{"compound": "Pd8AuTe2", "space_group": "C2/m", "method": "DFT (r2SCAN)", "interband ε_2 at 3 eV": 11, "interband ε_2 at 5 eV": 5.0}
{"compound": "BaYIn", "space_group": "#129", "method": "DFT (r2SCAN)", "incompressibility [GPa]": 29}
{"compound": "Ti6PdSb2", "space_group": "P-62m", "system": "121Sb Mössbauer spectrum", "method": "DFT (r2SCAN)", "δ_IS (Sb, rel. to InSb) [mm/s]": 2.12, "quadrupole coupling eQV_zz at the Sb site [mm/s]": -2.87, "Sb-site V_zz [×10²¹ V/m²]": 6.55, "EFG asymmetry (Sb)": 0.00}
{"compound": "C7H6ClNO3S", "space_group": "#14", "method": "r2SCAN+rVV10", "electron effective mass at 4° from [10−1] [mₑ]": 4.6, "electron effective mass at 15° from [101] [mₑ]": 9.4, "electron effective mass m_e* along the b direction [mₑ]": 13}